Calculated properties

| Compound | Symmetry | Theory | Result |
|---|---|---|---|
| Mn$_3$N$_2$ | R$\bar{3}$c, No. 167 | DFT-r2SCAN | ρ × λ (worst axis) 39.1 ×10⁻¹⁶ Ω m² |
| Zn2Ga3Al | P21/m | DFT-r2SCAN | zinc 3d occupation number per atom 9.9; Zn 3d-band center vs. E$_F$ (occupied states) -7.88 eV; gallium 4s occupation number per atom 1.2; Ga 4s-band center vs. E$_F$ (occupied states) -6.39 eV; gallium 4p occupation number per atom 2.4; Ga 4p-band center vs. E$_F$ (occupied states) -3.77 eV |
| Al$_3$Pt$_4$Mg | Pmma, No. 51 | DFT-r2SCAN | platinum 5d occupation number per atom 9.1; Pt 5d-band center vs. E$_F$ (occupied states) -4.30 eV; aluminum 3p occupation number per atom 2.3; Al 3p-band center vs. E$_F$ (occupied states) -5.00 eV |
| NiMg$_3$ | P4$_2$/mnm, No. 136 | DFT-r2SCAN | shear modulus μ 23.0 GPa; elastic modulus (E) 60.5 GPa; lateral contraction ratio ν 0.32; crystal density 2.79 g/cm3; hydrostatic bulk modulus 54.9 GPa; universal anisotropy index A^U 1.3 |
| C$_{14}$H$_8$Li$_2$O$_4$ | P2$_1$/c, No. 14 | DFT-r2SCAN | r2SCAN-calculated gap in the absence of spin-orbit effects 2.94 eV |
| MnTmCsTe$_3$ | Cmcm, No. 63 | r2SCAN+rVV10 | magnitude of the Mn quadrupole coupling constant 18.7 MHz; highest Mn NQR frequency 5.55 MHz |
| Cs4Mg3H10 | Cmce | DFT-HSE06 | calculated E$_{gap}$ 4.27 eV |
| RuMo$_2$B$_2$ | Pnnm, No. 58 | DFT-r2SCAN | color coordinate L* 82; CIELAB a* 2; CIELAB b* 4; C* value in CIELAB color space 5 |